compound & symmetry & system & theory & result \\
\hline
Fe5Co6Al & #71 & (001) slab & RPBE & energy of oxygen adsorption with the revised Perdew–Burke–Ernzerhof (RPBE) functional -0.45 eV \\
Er2GaAl3 & #166 & (20-25) slab & DFT (r2SCAN) & work function φ 3.51 eV \\
BaCaCl4 & #13 & - & r²SCAN+rVV10 & net magnetization 0.00 Bohr magnetons per atom \\
Tl23Mg4AuCl32 & #65 & - & HSEsol & calculated band gap E_g 3.06 eV \\
chalcopyrite BeSiAs2 & - & - & r²SCAN+rVV10 & total (electronic + ionic) dielectric constant ε_0 for screening of a point charge 10.6 \\
Na4Sn3S8 & #15 & - & the study of doping limits (r²SCAN, against HSE06's band edges) & n-type Fermi-level limit below E_C 0.41 eV; p-type Fermi level limit above E_v 0.74 eV \\
Hg13Cd2 & #166 & - & r²SCAN+rVV10 & net magnetization 0.00 Bohr magnetons per atom \\
Ti3Ni4Zn & #166 & - & DFT (r2SCAN) & shear modulus G 55 GPa; elastic modulus 148 GPa \\